DFT results

Crystal; Case; Theory; Remark; Result
amorphous InGaZnO4 with a low mass density of 5.24 g cm⁻³; O atom (neighbours Ga at 1.84 Å (which has 4 O), Zn at 1.89 Å (4 O), In at 2.20 Å (5 O)), pristine structure from quench run 4, 1 eV line broadening, absolute energy scale set by the measured peak of ZnO; r2SCAN with half a core hole; "not checked against measurements; a learned potential made the glass"; "absolute height of the 1st of 3 peaks in the oxygen K-edge absorption spectrum 0.91 Mb; O K-edge absorption cross section at the 2nd of 3 peaks 1.15 Mb; O K-edge absorption cross section at the 3rd of 3 peaks 0.75 Mb"
amorphous In-Ga oxide (In:Ga = 3:1); O atom (neighbours Ga at 1.90 Å (which has 4 O), In at 2.13 Å (6 O), In at 2.13 Å (5 O), In at 2.49 Å (6 O)), defect-free, quenched sample 2, 1 eV broadening, energy scale calibrated to ZnO's measured peak; LAK with a full core hole on r2SCAN geometries; "not checked against measurements; a learned potential made the glass"; "absolute height of the 1st of 2 peaks in the oxygen K-edge absorption spectrum 1.21 Mb; O K-edge absorption cross section at the 2nd of 2 peaks 0.91 Mb"
amorphous 2:1:1 indium-gallium-zinc oxide; O atom (neighbours Ga at 1.88 Å (which has 5 O), Zn at 1.95 Å (5 O), In at 2.06 Å (5 O)), pristine structure from quench run 2, 1 eV line broadening, absolute energy scale set by the measured peak of ZnO; LAK with a full core hole on r2SCAN geometries; "not checked against measurements; a learned potential made the glass"; "absolute height of the 1st of 3 peaks in the oxygen K-edge absorption spectrum 0.96 Mb; O K-edge absorption cross section at the 2nd of 3 peaks 0.58 Mb; O K-edge absorption cross section at the 3rd of 3 peaks 0.67 Mb"
amorphous 5:1:3 indium-gallium-zinc oxide; "O atom (of a hydroxyl; neighbours Ga at 1.92 Å (which has 4 O), Zn at 2.04 Å (4 O), In at 2.47 Å (6 O); H at 1.002 Å; 1.0 Å from the defect) at interstitial H (charge +1; as a hydroxyl; nearest metals Zn at 2.2 Å, Ga at 2.4 Å, In at 2.5 Å, In at 2.8 Å and In at 2.9 Å), broadening width 1 eV, energies corrected to reproduce the experimental peak in ZnO"; r2SCAN with half a core hole; "not checked against measurements; a learned potential made the glass"; σ_peak of the O K-edge absorption (single peak) 1.60 Mb
amorphous In-Ga-Zn oxide (In:Ga:Zn = 3:1:1); mean spectrum of 32 random O atoms, defect-free, 1 eV broadening, energy scale calibrated to ZnO's measured peak; r2SCAN with half a core hole; "not checked against measurements; a learned potential made the glass"; "absolute height of the 1st of 2 peaks in the oxygen K-edge absorption spectrum 0.91 Mb; O K-edge absorption cross section at the 2nd of 2 peaks 0.91 Mb"
Ga2O3 in the amorphous phase; "O atom (of a hydroxyl; neighbours Ga at 1.88 Å (which has 4 O), Ga at 2.08 Å (5 O); H at 0.977 Å; 0.98 Å from the defect) at interstitial H (charge +1; as a hydroxyl; nearest metals Ga at 2.4 Å, Ga at 2.5 Å, Ga at 2.5 Å, Ga at 2.7 Å and Ga at 2.8 Å), broadening width 1 eV, energies corrected to reproduce the experimental peak in ZnO"; r2SCAN with half a core hole; "not checked against measurements; a learned potential made the glass"; σ_peak of the O K-edge absorption (single peak) 1.52 Mb